At the PBEsol level, monoclinic Rb2Cs2I3Br in Cm shows a polycrystalline longitudinal elastic wave velocity vl of 2.132 km/s, a S-wave velocity of the polycrystalline material of 1.132 km/s and a Debye temperature ΘD from the average sound velocity of 102.5 K.

At the r2SCAN level, cubic WZrK2O6 in Fm-3m shows an E_f of -2.80 eV per atom.

According to PBEsol, alpha-Rh2As has a N(E) within ~0.2 eV of EF of 0.347 states/eV per atom, an average electron speed at the Fermi level of 8.043 10⁵ m/s, a G_VRH of 82.04 GPa, a VRH Young's modulus of 218.8 GPa, an elastic stiffness c11 of 392.2 GPa and an elastic stiffness c12 of 132.7 GPa.

At the HSEsol level, B2 ZrRu shows a theoretical bandgap of 0.00 eV.

According to HSE06, Sc2AlN3 in C2/m (+1.5% shear strain between [010] and [100]) has a mean nearest-neighbor separation of 2.106 Å, a shortest Al nearest-neighbour distance of 2.062 Å and a largest Al–ligand distance in the first coordination shell of 2.220 Å.

At the PBEsol level, rhombohedral Zn5Ni in R32 shows a N(E) within ~0.2 eV of EF of 0.321 states/eV per atom.

At the PBEsol level, triclinic CuAg2SbO4 in P1 shows a volume of 14.2 Å3/atom.

At the PET-OMat-S (machine-learned potential) level, HfTa2N in P4/nmm (at 2 GPa) shows a volume of 15.1 Å3/atom.

At the r2SCAN level, K2MgSnSe4 in I-4 shows a static k value of 10.3.

At the r2SCAN level, orthorhombic CuNiRhHf in Pmmm ((001) in-plane biaxial strain of -0.8%) shows a length of lattice vector a of 3.568 Å, a lattice parameter b of 3.855 Å, a c of 3.984 Å, a D_calc of 12.23 g/cc, a mean nearest-neighbor separation of 2.626 Å and a shortest Cu nearest-neighbour distance of 2.626 Å.

At the MACE-MPA-0 (machine-learned potential) level, tetragonal ZnNiY2 in P4/mmm (keeping the Y2AuZn lattice) shows a minimum optical phonon frequency ω_min at the Γ point (imaginary modes negative) of 61.25 cm⁻¹.

At the LDA level, tetragonal AlScN2 in P-4m2 (at 3 GPa) shows a theoretical Eg^dir of 2.824 eV.

According to MACE-MPA-0+D3(BJ) (machine-learned potential), triclinic H2InIBr4 in P1 has a volume of 30.5 Å3/atom.

According to r2SCAN, hexagonal CaBaAs2 in P-6m2 has a volume of 31.6 Å3/atom.

According to PBEsol, rhombohedral ZrSnCl6 in R-3 has a static k value of 37.8.

According to PBEsol, rhombohedral ZnSc2O4 in R3m has a volume of 12.1 Å3/atom.